DFT results

formula; symmetry; system; measured; theory; remark; result
CdLa2O4; Fd-3m; -; -; r²SCAN; -; energy of formation -2.8 eV per atom
geikielite (MgTiO3); R-3; -; -; PBE0; -; net moment 0.0 μB per atom
C2FeY2; C2/m; -; -; r²SCAN; -; "shear modulus 56 GPa; Young's modulus 142 GPa"
BSb3Ti5; P63/mcm; -; -; derived from Eliashberg theory (on r²SCAN's linear response, with PBEsol's spin-orbit correction); -; depairing current density without defects 0.00 MA/cm²
ZrSn2O6; P-31m; -; -; HSE; -; "calculated least direct gap 5.02 eV; calculated band gap with spin-orbit coupling 5.02 eV"
O4Y2; C2/m; -; -; HSE; -; calculated least direct gap 5.94 eV
Co7Ge; Cmmm; -; -; r²SCAN; -; energy of formation 0.0 eV per atom
O20Sn7Ti3; Cmmm; -; -; MPB, on r²SCAN with the gap of HSE06; -; least pitch of two waveguides at 633 nm 930 nm
AgAsGa2Se2; I-4m2; temperature: 300; -; Boltzmann equation in r²SCAN; -; mean width of the phonons, as a share of their frequency, at 300 K by the Boltzmann equation in r2SCAN 3.65 %
Ba4RuO6; R-3c; (11-20) surface; -; r²SCAN; -; surface energy 0.7 J/m²
Ti5MoN6; C2/m; (10-1) surface; -; r²SCAN; -; work function 2.9 eV
Ca5Ir6O18(111) slab; Im-3; -; -; r²SCAN; perhaps lowered by a distortion; surface energy 0.9 J/m²
NiO5Ti2; Cmcm; -; -; Meep, on r²SCAN with the gap of HSE06; -; "contrast of the mask's dense lines 99.7 %; mask's difference in best focus between two pitches 15.2 nm"
CuGaSSe; Cc; temperature: 300; -; Boltzmann equation in r²SCAN; -; "mean lattice thermal conductivity at 300 K by the Boltzmann equation in r2SCAN 7.73 W/(m K); lattice thermal conductivity in its worst direction at 300 K by the Boltzmann equation in r2SCAN 6.95 W/(m K); ratio of the best direction's lattice thermal conductivity to the worst's at 300 K by the Boltzmann equation in r2SCAN 1.24; mean width of the phonons, as a share of their frequency, at 300 K by the Boltzmann equation in r2SCAN 2.10 %; share of the lattice thermal conductivity that is tunnelling between modes at 300 K by the Boltzmann equation in r2SCAN 1.33 %"
LiGeSbTe3; P3m1; -; -; r²SCAN; -; "density 5.72 g/cm³; energy above competing phases 49 meV/atom; cohesive energy 2.80 eV/atom"
stannite copper zinc silicon sulfide; I-42m; -; Cu2ZnSiS4 (β, orthorhombic): density = 3.981 g/cm³ (180 K, X-ray density); r²SCAN; -; "density 4.05 g/cm³; energy above competing phases -12 meV/atom; cohesive energy 3.89 eV/atom"